DFT results

## tetragonal Ti₅NbCo₄ (P4/mmm), (110) slab, film thickness 4.2 Å
DFT-PBEsol results
DOS within ~0.2 eV of EF: 1.041 states/eV per atom
maximum spin magnetic moment on a single atom: 0.000 μB

## orthorhombic TaNb₁₁ (Immm), (001) slab, film thickness 4.9 Å
DFT (r2SCAN) results
DOS within ~0.2 eV of EF: 0.767 states/eV per atom

## Ni₂Si (dinickel silicide), thin (100)-oriented layer, thickness ~8 Å, Co replacing the outermost Ni atoms
hybrid DFT (HSE06) results
DOS within ~0.2 eV of EF: 0.166 states/eV per atom
near-EF spin polarization: 38.79 %
maximum spin magnetic moment on a single atom: 1.723 μB

## orthorhombic Pd₂PtSn₂ (Cmc2₁), (100) slab, film thickness 6.5 Å
DFT (LDA) results
remark: doubtful
DOS within ~0.2 eV of EF: 0.403 states/eV per atom